TaRu2O6(110) slab (P42/mnm, no. 136) by DFT (r2SCAN) -> surface energy per unit area 1.2 J m⁻²
TaZr3Ca23RbO32 (Fmm2, no. 42) by r2SCAN0, of the electrons alone, at long wavelengths -> n 1.763, double refraction 0.007